W(110) (clean surface), WCl5 adsorbed, 1.13 nm² cell by r²SCAN+rVV10 (remark: a lower, reacted state exists) => smallest adsorbate–substrate W–W separation 2.71 Å, shortest adsorbate–surface Cl–W distance (Cl of the adsorbate, W of the surface) 2.43 Å, percentage elongation of the most stretched W-Cl bond of the adsorbate 15 %, Q_Bader(adsorbate) -1.65 e